Simulation summary

* Mo$_{2}$TiTaNb$_{3}$ (R-3m, no. 166), periodic 2/2 multilayer: PET-OMat-S (machine-learned potential) formation energy -0.07 eV/atom